Crystal & Symmetry & Functional & Result \\
\hline
Y$_5$Ga$_2$Ge & #140 & r²SCAN & absorptive part of the interband relative permittivity at 0.5 eV 54; absorptive part of the interband relative permittivity at 0.75 eV 29; absorptive part of the interband relative permittivity at 1 eV 27; absorptive part of the interband relative permittivity at 1.25 eV 32; absorptive part of the interband relative permittivity at 1.5 eV 26; absorptive part of the interband relative permittivity at 2 eV 11 \\
HfNb$_2$In & #123 & r²SCAN & absorptive part of the interband relative permittivity at 3 eV 17; absorptive part of the interband relative permittivity at 5 eV 8.3 \\
Ru$_4$ZnAl$_5$ & #123 & r²SCAN & absorptive part of the interband relative permittivity at 3 eV 11; absorptive part of the interband relative permittivity at 5 eV 8.5 \\
Pd$_5$BiSe & #123 & r²SCAN & absorptive part of the interband relative permittivity at 3 eV 13; absorptive part of the interband relative permittivity at 5 eV 5.9 \\
CrNi$_2$Pd & #123 & r²SCAN & absorptive part of the interband relative permittivity at 3 eV 15; absorptive part of the interband relative permittivity at 5 eV 6.2 \\
Ta$_2$Nb$_3$B$_6$ & #65 & r²SCAN & absorptive part of the interband relative permittivity at 0.5 eV 78; absorptive part of the interband relative permittivity at 0.75 eV 47; absorptive part of the interband relative permittivity at 1 eV 33; absorptive part of the interband relative permittivity at 1.25 eV 28; absorptive part of the interband relative permittivity at 1.5 eV 24; absorptive part of the interband relative permittivity at 2 eV 19 \\
SrNiIrP2 & I-4m2 & r²SCAN & absorptive part of the interband relative permittivity at 0.5 eV 50; absorptive part of the interband relative permittivity at 0.75 eV 31; absorptive part of the interband relative permittivity at 1 eV 24; absorptive part of the interband relative permittivity at 1.25 eV 16; absorptive part of the interband relative permittivity at 1.5 eV 11; absorptive part of the interband relative permittivity at 2 eV 6.5 \\
Ti$_2$PtZn & #139 & r²SCAN & absorptive part of the interband relative permittivity at 0.5 eV 59; absorptive part of the interband relative permittivity at 0.75 eV 52; absorptive part of the interband relative permittivity at 1 eV 33; absorptive part of the interband relative permittivity at 1.25 eV 25; absorptive part of the interband relative permittivity at 1.5 eV 19; absorptive part of the interband relative permittivity at 2 eV 13 \\
Ag$_3$Zn$_6$Ga$_2$ & #12 & r²SCAN & absorptive part of the interband relative permittivity at 0.5 eV 155; absorptive part of the interband relative permittivity at 0.75 eV 114; absorptive part of the interband relative permittivity at 1 eV 72; absorptive part of the interband relative permittivity at 1.25 eV 52; absorptive part of the interband relative permittivity at 1.5 eV 39; absorptive part of the interband relative permittivity at 2 eV 24 \\
CaSc$_5$Pt$_6$ & #65 & r²SCAN & absorptive part of the interband relative permittivity at 3 eV 3.6; absorptive part of the interband relative permittivity at 5 eV 16 \\
TiVCr & I4mm & r²SCAN & absorptive part of the interband relative permittivity at 3 eV 24; absorptive part of the interband relative permittivity at 5 eV 8.7 \\
MgCu2-type LuAl$_2$ & - & r²SCAN & absorptive part of the interband relative permittivity at 0.5 eV 57; absorptive part of the interband relative permittivity at 0.75 eV 33; absorptive part of the interband relative permittivity at 1 eV 21; absorptive part of the interband relative permittivity at 1.25 eV 20; absorptive part of the interband relative permittivity at 1.5 eV 34; absorptive part of the interband relative permittivity at 2 eV 41 \\